Task: estimate the PET-OMat-S+D3(BJ) (machine-learned potential) result for ordered In₀.₅Al₀.₅P (R3m, no. 160) ((112̄0) plane strained biaxially by +3%).
Answer: average volume per atom 23.7 Å^3/atom

Q: What does SevenNet-0 (machine-learned potential) give for SrZn₂As₂ (P3̄m1, no. 164)?
A: The average volume per atom is 23.2 Å^3/atom.

Task: estimate the DFT-HSE06 result for Au₄CuSi (P4/mmm, no. 123).
Answer: average volume per atom 17.8 Å^3/atom

Task: estimate the MACE-MPA-0 (machine-learned potential) result for Ca4GeP (P4/mmm).
Answer: average volume per atom 28.6 Å^3/atom

Task: estimate the PET-MAD-S 1.6 (machine-learned potential) result for Ca₂VAsO₇ (Cm, no. 8) (+0.5% strain applied along the [100] axis).
Answer: average volume per atom 14.6 Å^3/atom

Q: What does Stillinger-Weber (force field) give for CdHgZn2S4 (R3m) (-3% uniaxial strain along [11-20])?
A: The average volume per atom is 22.0 Å^3/atom.

Task: estimate the r²SCAN+D4 result for Ba₄As₂HBr (R3̄m, no. 166) ((0001) plane strained biaxially by -1.5%).
Answer: average volume per atom 35.0 Å^3/atom

Q: What does PET-OMat-S (machine-learned potential) give for Si3C (C2/m)?
A: The average volume per atom is 15.1 Å^3/atom.